Relaxed structures from a DFT study of interstitial H in amorphous In-Si-Zn oxide (In:Si:Zn = 3:1:2)

They can include metastable forms and reference structures, such as a clean host or a free molecule. Learned potentials proposed many of the starting structures, and made any amorphous part.

A periodic cell (HIn30O85Si10Zn20, charge -1), relaxed in HSE06:
146
Lattice="12.3342 0 0 0 12.3342 0 0 0 12.3342" pbc="T T T"
H 9.085 2.871 0.597
O 5.273 4.766 0.574
In 7.174 4.007 0.687
O 8.517 5.577 0.714
O 2.331 8.489 0.74
Zn 1.738 6.66 0.79
Zn 0.274 11.241 1.137
O 6.012 11.272 1.114
O 11.11 0.145 1.235
In 10.885 2.415 1.235
Zn 8.138 7.378 1.323
Zn 5.755 9.387 1.291
O 2.665 2.687 1.417
O 10.277 7.609 1.448
In 3.864 11.744 1.372
O 11.005 4.628 1.495
O 7.074 1.411 1.766
In 3.616 4.476 1.786
O 1.871 11.748 2.046
O 0.028 9.248 2.056
O 1.867 5.571 2.366
O 7.015 8.503 2.375
O 4.128 9.739 2.496
Zn 1.625 1.491 2.554
Si 11.224 8.193 2.625
Zn 9.262 4.985 2.679
In 2.04 9.479 2.749
O 12.258 2.547 2.828
O 7.645 3.732 2.781
Zn 10.114 12.104 2.84
O 9.523 1.843 2.907
Si 7.904 2.136 2.936
O 8.483 11.236 2.857
In 6.539 12.011 3.091
O 4.529 0.142 3.23
In 12.285 4.891 3.151
O 8.417 6.532 3.498
O 11.86 7.022 3.561
O 4.212 4.91 3.736
In 8.292 9.417 3.704
O 10.364 9.032 3.783
O 7.342 1.37 4.233
O 10.407 4.325 4.231
O 2.87 7.979 4.202
In 4.939 8.831 4.193
Zn 2.635 5.993 4.316
O 2.035 1.215 4.413
O 6.492 10.325 4.479
In 10.858 2.229 4.571
O 1.588 10.609 4.594
O 10.927 12.326 4.584
O 5.902 7.064 4.651
Si 7.499 6.821 4.777
In 3.358 12.022 4.874
O 0.973 4.718 4.958
Zn 0.51 12.282 5.112
In 5.448 4.674 5.343
O 8.233 8.12 5.486
In 10.924 8.083 5.6
In 1.877 2.955 5.667
O 7.517 5.469 5.728
O 4.114 10.178 5.701
O 3.977 3.027 5.796
O 0.034 1.924 5.893
In 2.267 9.066 5.918
O 5.015 0.545 6.086
Zn 7.847 1.534 6.092
In 9.467 4.731 6.052
Zn 9.9 11.648 6.119
O 9.484 2.596 6.241
O 0.555 7.922 6.32
O 6.409 2.892 6.358
O 2.725 5.651 6.402
In 6.073 11.116 6.385
Si 5.012 2.087 6.612
Zn 0.649 5.902 6.602
O 10.764 6.276 6.672
O 8.008 11.994 6.653
O 10.09 9.679 6.773
O 2.087 12.295 6.892
O 5.233 5.67 7.234
O 11.283 12.15 7.45
O 3.532 7.759 7.55
O 6.206 9.465 7.545
Si 3.692 6.139 7.582
In 8.214 9.061 7.563
O 1.708 2.836 7.757
O 1.781 9.848 7.82
In 0.268 1.352 7.88
O 9.001 4.682 8.147
O 4.701 2.111 8.189
Zn 9.481 2.751 8.249
Si 2.304 11.333 8.166
Zn 0.773 8.22 8.334
In 7.061 5.731 8.443
O 8.409 7.268 8.502
O 0.359 6.293 8.665
Zn 3.167 3.259 8.798
In 4.45 9.083 8.794
In 10.821 10.695 8.777
O 3.801 11.133 8.769
O 11.339 2.68 8.92
In 10.364 6.254 8.898
O 3.264 5.416 9.003
O 8.235 1.72 9.224
O 8.799 10.292 9.277
O 1.361 12.041 9.328
O 11.784 9.037 9.381
Zn 7.938 12.03 9.617
In 6.146 2.345 9.688
O 6.28 4.411 9.736
O 6.12 0.232 10.121
O 5.679 6.974 10.083
In 1.413 5.634 10.336
O 5.788 9.602 10.295
Si 11.652 3.328 10.386
O 2.975 8.44 10.367
O 11.356 12.055 10.367
O 3.963 3.136 10.538
O 10.866 4.759 10.459
Zn 4.528 11.573 10.588
O 0.896 3.595 10.667
O 10.113 7.308 10.712
Zn 8.924 8.911 10.837
Si 0.582 11.94 10.8
In 4.659 5.183 10.878
Zn 8.956 2.004 11.137
Si 6.008 8.211 11.08
In 11.841 8.727 11.435
O 8.516 0.126 11.528
O 10.928 2.354 11.465
O 7.026 2.542 11.609
O 1.172 0.804 11.677
O 0.704 10.552 11.652
In 2.741 2.11 11.791
O 0.244 6.798 11.849
O 7.416 8.197 11.848
O 2.836 5.566 11.867
Si 3.319 8.919 11.86
O 3.587 10.507 11.945
O 10.202 9.796 11.982
Zn 10.149 11.669 12.024
O 4.315 0.721 12.122
In 6.562 0.545 12.248
In 10.516 5.948 12.26
O 4.832 8.212 12.274

A periodic cell (HIn30O85Si10Zn20, charge +1), relaxed in r2SCAN:
146
Lattice="12.3342 0 0 0 12.3342 0 0 0 12.3342" pbc="T T T"
In 7.092 4.143 0.566
O 5.214 4.888 0.556
O 8.582 5.544 0.681
O 2.359 8.531 0.728
Zn 1.729 6.718 0.811
O 5.989 11.302 1.067
O 11.13 0.089 1.207
In 11.223 2.29 1.225
Zn 0.281 11.17 1.2
Zn 5.766 9.425 1.313
O 2.614 2.744 1.415
Zn 8.176 7.344 1.36
In 3.861 11.78 1.368
O 11.038 4.5 1.471
O 10.31 7.554 1.456
O 7.098 1.389 1.706
In 3.57 4.536 1.789
O 0.062 9.206 2.054
O 1.873 11.762 2.082
O 1.826 5.643 2.396
O 7.002 8.488 2.367
O 4.155 9.779 2.521
Zn 1.768 1.468 2.581
O 7.684 3.733 2.61
Si 11.227 8.186 2.635
O 9.609 1.899 2.656
Zn 9.29 4.94 2.665
O 8.492 11.22 2.729
Si 7.981 2.151 2.803
In 2.073 9.468 2.778
Zn 10.11 12.094 2.81
O 0.051 2.509 2.921
In 6.573 12.028 3.057
O 4.57 0.211 3.211
In 12.271 4.903 3.174
O 8.434 6.52 3.43
O 11.813 7.018 3.628
O 4.189 4.964 3.732
In 8.314 9.425 3.662
O 10.381 9.075 3.763
O 7.521 1.386 4.142
O 10.389 4.285 4.239
O 2.9 7.992 4.224
In 4.98 8.821 4.203
Zn 2.613 6.019 4.342
O 2.112 1.211 4.445
In 10.88 2.2 4.535
O 6.541 10.335 4.479
O 10.937 12.314 4.547
O 1.618 10.623 4.63
O 5.965 7.059 4.692
Si 7.569 6.786 4.757
In 3.422 12.004 4.855
O 0.955 4.736 4.984
Zn 0.56 12.304 5.007
In 5.457 4.738 5.329
O 8.342 8.079 5.466
In 10.903 8.024 5.582
In 1.888 2.981 5.652
O 7.576 5.431 5.694
O 4.155 10.196 5.732
O 3.983 3.08 5.797
O 0.065 1.854 5.894
Zn 7.82 1.56 6.026
In 2.292 9.05 5.967
Zn 9.893 11.6 6.037
O 5.022 0.578 6.096
In 9.464 4.601 6.129
O 9.543 2.493 6.228
O 6.434 2.92 6.272
O 0.535 7.907 6.338
O 2.723 5.704 6.408
In 6.105 11.145 6.389
Si 5.036 2.136 6.588
Zn 0.653 5.887 6.635
O 8.037 12.031 6.591
O 10.73 6.195 6.715
O 10.143 9.72 6.775
O 2.008 0.011 7.001
O 5.227 5.693 7.263
O 3.57 7.831 7.531
In 8.251 9.021 7.502
O 10.928 0.081 7.609
Si 3.684 6.204 7.589
O 6.248 9.515 7.605
O 1.703 2.978 7.762
O 1.731 9.863 7.845
In 0.415 1.345 7.886
Zn 9.792 1.643 8.024
O 4.77 2.212 8.18
O 8.841 4.673 8.222
Si 2.252 11.33 8.238
Zn 0.692 8.251 8.334
In 6.956 5.87 8.531
O 8.451 7.257 8.5
H 8.704 3.764 8.632
O 0.348 6.311 8.673
Zn 3.211 3.309 8.765
In 4.504 9.122 8.846
In 10.716 10.746 8.827
O 3.765 11.166 8.819
In 10.388 6.256 8.9
O 11.371 2.491 9.015
O 3.246 5.499 9.023
O 8.319 2.214 9.068
O 8.764 10.11 9.314
O 11.748 9.106 9.404
O 1.298 12.049 9.405
In 6.238 2.446 9.657
O 6.298 4.53 9.909
O 5.638 7.154 9.984
Zn 7.395 11.265 9.969
O 6.054 0.31 10.089
O 3.023 8.51 10.349
O 5.981 9.735 10.348
Si 11.575 3.264 10.426
O 10.883 4.739 10.396
In 1.341 5.59 10.353
O 11.262 12.067 10.446
O 3.937 3.192 10.527
Zn 4.322 11.833 10.586
O 10.17 7.269 10.723
O 0.815 3.531 10.813
Zn 8.959 1.797 10.851
In 4.568 5.272 10.865
Zn 8.969 8.785 10.851
Si 0.494 11.968 10.875
Si 6.074 8.284 11.089
O 8.412 12.33 11.409
In 11.844 8.736 11.465
O 10.686 2.443 11.567
O 7.224 2.559 11.611
O 1.039 0.869 11.75
O 0.683 10.569 11.694
In 2.614 2.229 11.76
Si 3.334 8.994 11.848
O 2.764 5.556 11.898
O 0.249 6.795 11.868
O 7.459 8.084 11.857
O 3.57 10.588 11.921
O 10.161 9.746 12.045
O 4.237 0.828 12.114
Zn 10.034 11.608 12.078
In 6.504 0.618 12.221
O 4.865 8.304 12.241
In 10.57 5.896 12.263

A periodic cell (HIn30O85Si10Zn20, charge +1), relaxed in HSE06:
146
Lattice="12.3342 0 0 0 12.3342 0 0 0 12.3342" pbc="T T T"
In 7.096 4.171 0.526
O 5.199 4.86 0.554
O 8.588 5.555 0.64
O 2.373 8.531 0.729
Zn 1.744 6.711 0.791
O 5.999 11.303 1.071
O 11.132 0.093 1.218
In 11.208 2.299 1.243
Zn 0.299 11.181 1.209
Zn 8.204 7.353 1.345
Zn 5.775 9.42 1.322
O 2.64 2.739 1.429
In 3.878 11.771 1.371
O 11.043 4.512 1.477
O 10.341 7.553 1.453
O 7.172 1.338 1.68
In 3.596 4.512 1.825
O 0.077 9.211 2.093
O 1.897 11.77 2.083
O 7.051 8.509 2.349
O 1.851 5.625 2.383
O 7.707 3.719 2.536
O 4.16 9.771 2.531
Zn 1.772 1.473 2.602
Si 11.246 8.173 2.644
O 9.627 1.904 2.688
Zn 9.302 4.937 2.656
Si 7.997 2.148 2.778
In 2.087 9.461 2.78
O 8.519 11.231 2.811
Zn 10.139 12.105 2.839
O 0.052 2.515 2.916
In 6.597 12.027 3.046
O 4.595 0.199 3.203
In 12.288 4.903 3.175
O 8.427 6.511 3.406
O 11.83 7.001 3.623
In 8.317 9.42 3.677
O 4.212 4.945 3.752
O 10.379 9.038 3.773
O 7.485 1.425 4.114
O 10.404 4.288 4.244
O 2.9 8.001 4.231
In 4.974 8.836 4.22
Zn 2.635 6.019 4.337
O 2.12 1.206 4.469
In 10.898 2.214 4.55
O 6.534 10.337 4.469
O 1.646 10.62 4.622
O 10.961 12.33 4.577
Si 7.552 6.784 4.72
O 5.957 7.074 4.656
In 3.436 11.994 4.819
O 0.977 4.728 4.983
Zn 0.58 12.299 5.059
In 5.461 4.719 5.348
O 8.321 8.064 5.452
O 7.56 5.415 5.633
In 10.894 8.024 5.59
In 1.882 2.973 5.673
O 4.156 10.204 5.726
O 3.967 3.083 5.832
O 0.061 1.876 5.915
Zn 7.82 1.582 5.988
In 2.292 9.055 5.961
O 4.997 0.575 6.105
In 9.446 4.62 6.108
Zn 9.889 11.603 6.052
O 9.538 2.518 6.22
O 6.413 2.913 6.266
O 0.524 7.917 6.328
O 2.733 5.737 6.406
In 6.114 11.162 6.364
Si 5.024 2.129 6.598
Zn 0.672 5.898 6.63
O 8.026 12.059 6.559
O 10.698 6.206 6.716
O 10.112 9.707 6.77
O 1.93 12.319 7.007
O 5.241 5.699 7.261
O 3.609 7.839 7.534
In 8.235 9.005 7.5
O 10.911 0.082 7.631
Si 3.701 6.215 7.588
O 6.256 9.565 7.607
O 1.708 2.948 7.772
O 1.754 9.835 7.843
In 0.401 1.346 7.901
Zn 9.793 1.673 8.013
O 4.788 2.207 8.192
O 8.811 4.678 8.201
Si 2.219 11.317 8.241
Zn 0.652 8.254 8.317
O 8.423 7.247 8.497
H 8.686 3.775 8.614
In 6.932 5.872 8.572
O 0.33 6.307 8.67
Zn 3.223 3.313 8.758
In 4.494 9.157 8.838
In 10.69 10.762 8.849
O 3.732 11.186 8.822
In 10.361 6.233 8.892
O 11.37 2.483 9.038
O 3.251 5.493 9.004
O 8.324 2.223 9.078
O 8.755 10.103 9.301
O 11.759 9.15 9.405
O 1.263 12.021 9.404
In 6.261 2.431 9.651
O 6.272 4.507 9.911
O 5.635 7.116 10.011
Zn 7.384 11.248 9.982
O 6.049 0.309 10.103
In 1.327 5.591 10.34
O 5.97 9.707 10.329
Si 11.559 3.269 10.441
O 10.842 4.729 10.394
O 3.05 8.535 10.351
O 3.894 3.188 10.538
O 11.252 12.066 10.465
Zn 4.303 11.848 10.588
O 10.182 7.261 10.697
O 0.786 3.558 10.827
Zn 8.968 8.768 10.836
Zn 8.952 1.792 10.866
In 4.547 5.246 10.867
Si 0.483 11.962 10.88
Si 6.062 8.267 11.085
In 11.838 8.739 11.446
O 8.405 12.322 11.409
O 10.681 2.451 11.589
O 7.209 2.559 11.614
O 1.054 0.865 11.728
O 0.67 10.57 11.706
In 2.62 2.219 11.785
O 7.452 8.087 11.842
O 2.753 5.582 11.851
O 0.243 6.808 11.856
Si 3.348 8.999 11.854
O 3.583 10.59 11.934
O 10.16 9.734 12.026
O 4.24 0.824 12.13
Zn 10.028 11.598 12.093
In 6.498 0.616 12.218
O 4.872 8.307 12.249
In 10.581 5.902 12.254

A periodic cell (HIn30O85Si10Zn20, charge +1), relaxed in r2SCAN:
146
Lattice="12.3342 0 0 0 12.3342 0 0 0 12.3342" pbc="T T T"
O 5.186 4.781 0.529
O 2.315 8.597 0.633
Zn 9.372 11.142 0.58
In 7.063 4.152 0.742
O 8.543 5.545 0.69
Zn 1.703 6.79 0.76
O 5.997 11.342 1.003
Zn 0.22 11.301 1.081
O 10.978 0.041 1.247
Zn 5.764 9.465 1.208
In 11.14 2.24 1.254
Zn 8.137 7.352 1.346
In 3.838 11.802 1.286
O 2.531 2.72 1.397
O 10.977 4.483 1.471
O 10.269 7.541 1.468
O 7.105 1.444 1.704
In 3.441 4.551 1.661
O 0.02 9.202 2.005
O 1.837 11.775 2.011
O 1.705 5.673 2.312
O 6.924 8.505 2.351
O 4.114 9.813 2.4
O 8.565 11.153 2.463
Zn 1.725 1.475 2.616
Si 11.206 8.192 2.619
O 7.686 3.74 2.728
Zn 9.297 4.973 2.659
In 2.016 9.554 2.702
O 9.578 1.884 2.765
Si 7.957 2.149 2.883
O 0.011 2.521 2.916
In 6.555 12.042 2.97
Zn 10.139 12.099 2.974
O 4.55 0.214 3.128
In 12.252 4.878 3.162
O 8.361 6.529 3.395
O 3.983 4.904 3.636
O 11.798 7.041 3.632
In 8.297 9.398 3.628
O 10.353 9.09 3.749
In 4.957 8.831 4.038
O 2.85 8.036 4.115
O 7.455 1.347 4.196
O 10.4 4.332 4.227
Zn 2.492 6.099 4.215
O 6.555 10.38 4.334
O 2.201 1.297 4.451
O 10.978 0.026 4.61
In 10.896 2.245 4.587
O 5.834 7.012 4.574
O 1.622 10.675 4.605
Si 7.451 6.752 4.705
In 3.433 12.012 4.795
O 1.008 4.794 4.995
Zn 0.595 12.331 5.218
In 5.119 5.001 5.338
O 8.152 8.07 5.421
In 2.039 3.039 5.644
O 7.436 5.368 5.6
In 11.025 8.03 5.551
O 4.184 10.15 5.607
O 0.136 1.957 5.847
O 4.303 3.068 5.849
In 2.314 9.076 5.909
O 5.03 0.487 6.041
In 9.398 4.712 6.039
Zn 8.002 1.354 6.084
Zn 10.012 11.537 6.091
O 9.537 2.566 6.248
O 3.059 5.614 6.268
O 0.647 7.846 6.329
In 6.128 11.072 6.289
O 8.119 11.788 6.478
Zn 0.558 5.825 6.634
O 10.765 6.233 6.648
Si 5.095 1.959 6.746
O 10.154 9.583 6.734
O 2.035 0.064 6.942
O 6.651 2.372 7.034
O 5.343 5.844 7.335
O 11.377 12.097 7.399
O 3.483 7.827 7.536
In 8.229 8.965 7.459
O 6.219 9.475 7.533
Si 3.756 6.217 7.599
O 1.664 3.04 7.707
In 0.315 1.4 7.839
O 1.728 9.912 7.785
O 8.994 4.66 8.133
Si 2.247 11.384 8.182
O 4.508 1.921 8.258
Zn 9.531 2.767 8.251
Zn 0.838 8.203 8.341
O 8.434 7.241 8.537
In 7.08 5.702 8.565
O 0.373 6.238 8.642
In 10.81 10.62 8.708
O 3.771 11.193 8.749
Zn 3.15 3.24 8.773
In 4.483 9.169 8.773
In 10.393 6.229 8.874
O 11.353 2.546 9.039
O 3.251 5.493 8.988
O 8.81 10.082 9.237
In 6.419 2.214 9.28
O 8.484 1.771 9.441
O 11.816 8.998 9.38
O 1.363 12.102 9.4
O 6.221 4.242 9.687
Zn 7.406 11.13 10.014
O 6.098 0.228 10.069
O 5.745 6.892 10.132
O 6.012 9.557 10.237
O 11.248 12.093 10.245
In 1.39 5.56 10.349
O 3.043 8.512 10.276
O 10.814 4.71 10.449
Si 11.548 3.266 10.49
Zn 4.279 11.924 10.496
O 3.724 3.229 10.551
Zn 9.673 0.84 10.663
O 10.159 7.243 10.707
In 4.61 5.128 10.817
Zn 8.952 8.739 10.756
Si 0.444 11.975 10.791
O 0.783 3.546 10.855
H 8.039 2.653 11.075
Si 6.077 8.163 11.084
In 11.818 8.73 11.452
O 10.715 2.349 11.581
O 7.243 2.652 11.645
O 0.608 10.582 11.615
O 8.346 12.077 11.585
O 0.928 0.837 11.754
In 2.501 2.191 11.759
O 0.232 6.78 11.822
Si 3.337 9.014 11.776
O 3.596 10.609 11.825
O 2.807 5.598 11.916
O 7.46 8.136 11.898
O 10.114 9.718 11.983
O 4.234 0.863 12.052
In 6.514 0.673 12.157
O 4.844 8.3 12.206
In 10.55 5.889 12.259

A periodic cell (HIn30O85Si10Zn20, charge +1), relaxed in HSE06:
146
Lattice="12.3342 0 0 0 12.3342 0 0 0 12.3342" pbc="T T T"
O 5.173 4.781 0.521
O 2.332 8.602 0.613
Zn 9.397 11.139 0.579
In 7.058 4.184 0.706
O 8.543 5.549 0.657
Zn 1.686 6.806 0.766
O 6.012 11.335 1.004
Zn 0.34 11.596 0.978
O 10.986 0.098 1.244
Zn 5.764 9.452 1.215
In 11.093 2.298 1.284
Zn 8.145 7.351 1.328
In 3.876 11.795 1.293
O 2.544 2.751 1.389
O 10.967 4.5 1.487
O 10.269 7.497 1.489
O 7.139 1.393 1.701
In 3.442 4.578 1.663
O 0.073 9.033 2.046
O 1.889 11.813 2.027
O 1.693 5.669 2.318
O 6.953 8.509 2.338
O 4.106 9.801 2.405
O 8.597 11.14 2.479
Zn 1.757 1.55 2.648
O 7.684 3.727 2.667
Zn 9.291 4.977 2.665
Si 11.209 8.118 2.651
In 2.003 9.558 2.682
O 9.575 1.892 2.789
Si 7.952 2.147 2.869
O 0.002 2.54 2.921
In 6.586 12.027 2.964
Zn 10.167 12.104 2.967
O 4.583 0.189 3.133
In 12.249 4.863 3.189
O 8.338 6.519 3.385
O 4.005 4.923 3.622
In 8.307 9.382 3.621
O 11.723 6.958 3.693
O 10.358 9.05 3.755
In 4.94 8.839 4.049
O 2.843 8.045 4.119
O 7.435 1.371 4.184
O 10.387 4.311 4.245
Zn 2.502 6.099 4.211
O 6.565 10.369 4.319
O 2.224 1.309 4.468
O 10.983 0.029 4.615
In 10.889 2.243 4.607
O 5.827 7.03 4.574
O 1.645 10.679 4.583
Si 7.437 6.751 4.692
In 3.444 12.009 4.776
O 1.019 4.78 5.016
Zn 0.606 12.326 5.209
In 5.113 5.007 5.338
O 8.15 8.056 5.415
O 7.423 5.359 5.568
In 10.995 8.014 5.568
O 4.186 10.156 5.598
In 2.03 3.027 5.67
O 0.132 1.945 5.846
O 4.302 3.073 5.857
In 2.304 9.078 5.89
O 5.019 0.484 6.048
In 9.373 4.711 6.041
Zn 7.992 1.377 6.062
Zn 10.009 11.531 6.096
O 9.535 2.574 6.264
O 3.098 5.629 6.254
O 0.625 7.859 6.327
In 6.144 11.084 6.257
O 8.116 11.812 6.445
Zn 0.528 5.836 6.634
Si 5.087 1.957 6.746
O 10.743 6.222 6.666
O 10.128 9.562 6.747
O 2.012 0.047 6.923
O 6.64 2.358 7.043
O 5.361 5.832 7.344
O 11.35 12.088 7.421
O 3.519 7.829 7.528
In 8.21 8.94 7.467
O 6.23 9.522 7.53
Si 3.778 6.222 7.596
O 1.656 2.999 7.712
In 0.289 1.387 7.831
O 1.75 9.897 7.764
O 8.972 4.662 8.131
Si 2.241 11.376 8.159
O 4.505 1.926 8.258
Zn 9.526 2.778 8.27
Zn 0.8 8.213 8.335
O 8.411 7.221 8.535
In 7.063 5.688 8.601
O 0.36 6.241 8.653
In 10.781 10.612 8.716
O 3.754 11.204 8.748
Zn 3.151 3.254 8.761
In 4.48 9.193 8.751
In 10.37 6.203 8.878
O 3.249 5.489 8.97
O 11.353 2.537 9.052
O 8.802 10.067 9.235
In 6.41 2.205 9.269
O 11.85 9.056 9.418
O 1.339 12.088 9.362
O 8.471 1.817 9.484
O 6.211 4.22 9.71
Zn 7.398 11.111 10.027
O 6.103 0.233 10.082
O 5.748 6.857 10.156
O 6.008 9.529 10.212
O 11.237 12.093 10.24
O 3.075 8.537 10.265
In 1.373 5.568 10.355
Si 11.553 3.265 10.497
O 10.807 4.7 10.457
Zn 4.28 11.928 10.5
O 3.688 3.237 10.552
Zn 9.67 0.862 10.686
O 10.173 7.232 10.685
Si 0.436 11.959 10.744
In 4.587 5.118 10.82
Zn 8.964 8.721 10.758
O 0.782 3.555 10.854
H 7.998 2.65 11.05
Si 6.072 8.149 11.074
In 11.831 8.75 11.482
O 10.745 2.349 11.601
O 0.601 10.603 11.618
O 8.352 12.065 11.583
O 0.958 0.804 11.723
O 7.251 2.642 11.681
In 2.514 2.187 11.772
O 0.22 6.794 11.82
Si 3.355 9.022 11.767
O 3.615 10.614 11.834
O 2.793 5.615 11.903
O 7.454 8.135 11.88
O 10.112 9.684 12.008
O 4.236 0.862 12.066
In 6.528 0.666 12.158
O 4.853 8.303 12.201
In 10.55 5.897 12.255

A periodic cell (HIn30O85Si10Zn20, charge +1), relaxed in r2SCAN:
146
Lattice="12.3342 0 0 0 12.3342 0 0 0 12.3342" pbc="T T T"
In 7.146 4.071 0.499
O 5.256 4.795 0.499
O 8.575 5.536 0.681
O 2.353 8.521 0.747
Zn 1.749 6.698 0.78
O 5.983 11.305 1.092
O 11.131 0.081 1.208
In 11.216 2.288 1.194
Zn 0.289 11.166 1.186
Zn 5.775 9.433 1.305
O 2.606 2.742 1.414
O 11.066 4.497 1.419
Zn 8.139 7.333 1.42
In 3.852 11.782 1.38
O 10.283 7.54 1.472
O 7.057 1.404 1.714
In 3.593 4.526 1.737
O 0.048 9.226 2.032
O 1.867 11.759 2.089
O 1.85 5.639 2.372
O 6.956 8.513 2.452
O 4.149 9.798 2.522
Zn 1.754 1.473 2.58
O 9.6 1.9 2.631
O 7.685 3.733 2.589
Zn 9.284 4.947 2.607
Si 11.228 8.193 2.616
O 8.474 11.23 2.733
Si 7.976 2.155 2.79
In 2.062 9.465 2.786
Zn 10.092 12.107 2.797
O 0.041 2.517 2.891
In 12.296 4.918 3.127
In 6.55 12.037 3.075
O 4.552 0.22 3.223
O 8.383 6.499 3.428
O 11.858 7.046 3.6
O 4.175 4.935 3.697
In 8.315 9.457 3.709
O 10.379 9.079 3.75
O 7.539 1.384 4.142
O 10.415 4.334 4.149
O 2.911 8.001 4.217
In 5.004 8.84 4.171
Zn 2.621 6.027 4.307
O 2.085 1.226 4.444
O 10.922 0.019 4.521
In 10.883 2.24 4.502
O 6.574 10.408 4.564
O 1.601 10.623 4.639
Si 7.505 6.794 4.742
O 5.896 7.036 4.681
In 3.383 12.016 4.855
O 0.957 4.749 4.968
Zn 0.548 12.316 5.051
In 5.397 4.753 5.321
O 8.246 8.094 5.449
In 10.982 8.109 5.563
In 1.858 2.986 5.668
O 7.545 5.456 5.708
O 4.157 10.199 5.712
O 3.952 3.079 5.818
O 0.037 1.881 5.877
O 5.045 0.596 6.043
Zn 7.863 1.758 5.97
In 9.521 4.77 5.999
In 2.327 9.059 5.973
Zn 10.063 11.62 6.081
O 9.559 2.632 6.174
O 6.395 2.963 6.302
O 0.588 7.934 6.335
O 2.752 5.716 6.389
In 6.002 11.151 6.447
Si 5.013 2.135 6.591
Zn 0.676 5.912 6.61
O 10.785 6.31 6.651
O 10.059 9.725 6.713
O 8.034 12.196 6.742
O 2.048 0.01 6.976
O 5.242 5.662 7.263
In 8.23 8.95 7.507
O 11.184 12.206 7.538
Si 3.708 6.186 7.592
O 3.61 7.818 7.554
H 8.151 0.208 7.664
O 6.262 9.582 7.673
O 1.656 2.934 7.78
In 0.301 1.339 7.877
O 1.77 9.858 7.862
O 9.041 4.645 8.102
O 4.745 2.125 8.179
Zn 9.534 2.748 8.18
Si 2.258 11.347 8.23
Zn 0.726 8.241 8.336
In 7.089 5.645 8.402
O 8.41 7.202 8.513
O 0.359 6.292 8.657
Zn 3.183 3.234 8.763
O 3.776 11.169 8.819
O 8.212 1.624 8.943
In 10.389 6.229 8.868
In 4.49 9.111 8.894
In 10.72 10.737 8.862
O 11.309 2.554 9.011
O 3.247 5.463 9.008
O 8.766 10.069 9.301
O 11.756 9.079 9.379
O 1.319 12.065 9.411
In 6.272 2.318 9.615
O 6.327 4.396 9.807
Zn 7.358 11.141 10.047
O 6.025 0.212 10.133
O 5.656 7.021 10.078
In 1.361 5.564 10.34
O 10.88 4.744 10.429
O 3.027 8.483 10.381
O 5.99 9.617 10.369
O 3.922 3.15 10.51
Si 11.555 3.27 10.45
O 11.256 12.074 10.46
Zn 4.264 11.838 10.605
Zn 9.014 1.554 10.744
O 10.179 7.26 10.692
O 0.799 3.509 10.821
In 4.61 5.205 10.813
Zn 8.962 8.744 10.865
Si 0.498 11.972 10.867
Si 6.072 8.178 11.138
In 11.876 8.72 11.43
O 10.65 2.398 11.537
O 7.331 2.481 11.543
O 8.386 12.185 11.471
O 0.691 10.565 11.675
O 1.028 0.862 11.766
In 2.599 2.225 11.765
O 0.267 6.784 11.847
O 2.795 5.515 11.889
O 7.462 8.072 11.932
Si 3.346 8.97 11.879
O 3.589 10.563 11.941
O 10.186 9.699 12.029
O 4.222 0.824 12.128
Zn 10.049 11.55 12.123
In 6.505 0.598 12.228
In 10.562 5.914 12.25
O 4.862 8.265 12.292
